Calculated properties

Ta2HfGe3C6 (P3m1) by SCAN → DOS within ~0.4 eV of E<sub>F</sub> 0.283 states/eV per atom
monoclinic Ti<sub>2</sub>ZrMoSe<sub>8</sub> (C2/m), +1.5% biaxial strain in the (100) plane by rVV10 → DOS within ~0.4 eV of E<sub>F</sub> 0.455 states/eV per atom, spin polarization around the Fermi energy 26.63 %, highest spin magnetic moment among all atomic sites 1.353 Bohr magnetons, E(ε) − E(0) 2.927 meV/atom, mean in-plane stress σ<sub>∥</sub> (positive = tensile) 1.364 GPa
tetragonal CrRh<sub>2</sub>Pb (I4/mmm) by DFT (PBEsol) → DOS within ~0.4 eV of E<sub>F</sub> 0.598 states/eV per atom, highest spin magnetic moment among all atomic sites 2.792 Bohr magnetons
Cu12Zn3Sn (P4/mmm) by r2SCAN meta-GGA → DOS within ~0.4 eV of E<sub>F</sub> 0.271 states/eV per atom
SrV2Al9 (P6/mmm) by revTPSS → DOS within ~0.4 eV of E<sub>F</sub> 0.488 states/eV per atom
PdAu (R-3m) by vdW-DF-C09 (remark: doubtful: the k-mesh, or the interpolation on it, may be too coarse) → DOS within ~0.4 eV of E<sub>F</sub> 0.872 states/eV per atom
Nb2V2PdIn (Cmm2), -2.4% uniaxial strain along [010] by r2SCAN-L → DOS within ~0.4 eV of E<sub>F</sub> 0.826 states/eV per atom
trigonal TiVPb<sub>2</sub>S<sub>8</sub> (P-3m1) by PBEsol+SOC → DOS within ~0.4 eV of E<sub>F</sub> 0.401 states/eV per atom, highest spin magnetic moment among all atomic sites 1.249 Bohr magnetons, largest orbital moment magnitude on any atom 0.025 Bohr magnetons